Calculated properties

Si-for-Ni substitution at the Σ7 [-111] (321) symmetrical tilt GB of NiAl (CsCl prototype) (1.09 solute atoms per nm²) was studied in r²SCAN (remark: not checked against measurements), where its segregation energy from the same sort of site in bulk NiAl (negative if bound) at the most stable site equals -1.33 eV.